Simulation summary

We ran DD-RSH-CAM on Ru<sub>i</sub> in 2H-WSe<sub>2</sub> and found that its closest ruthenium–selenium distance, charge state +2 is 2.50 Å, its closest ruthenium–selenium distance, charge state +1 is 2.36 Å, its closest ruthenium–selenium distance, charge state 0 is 2.33 Å, its closest ruthenium–selenium distance, charge state -1 is 2.31 Å and its closest ruthenium–selenium distance, charge state -2 is 2.29 Å.